DFT-LDA gives Al3BN4 in P-43m an enthalpy of mixing ΔH_mix from the F-43m end members BN and AlN of 212.7 meV/atom.

TPSS predicts that AlBN2 in P-4m2 (remark: doubtful: the cell and its end members may not have kept one structure) has an enthalpy of mixing ΔH_mix from the F-43m end members BN and AlN of 334.8 meV/atom.